{"formula": "intermetallic LaPb₃", "sg": "#221", "xc": "PBE", "density of states within about 0.2 eV of the Fermi level [states/eV per atom]": 0.686}
{"formula": "ordered W₀.₂₅Mo₀.₇₅", "sg": "#10", "xc": "LDA", "density of states within about 0.2 eV of the Fermi level [states/eV per atom]": 0.584, "mean Fermi velocity [10⁵ m/s]": 7.341}
{"formula": "zirconium titanium germanide ZrTiGe", "sg": "#160", "xc": "LDA", "density of states within about 0.2 eV of the Fermi level [states/eV per atom]": 0.490, "mean Fermi velocity [10⁵ m/s]": 2.199}
{"formula": "NiCuAl2", "sg": "P4/mmm", "xc": "LDA", "density of states within about 0.2 eV of the Fermi level [states/eV per atom]": 0.217, "mean Fermi velocity [10⁵ m/s]": 9.495, "shear modulus (Hill average) [GPa]": 72.86, "Young's modulus (Hill average) [GPa]": 190.5, "elastic constant C11 [GPa]": 215.8, "elastic constant C12 [GPa]": 139.9}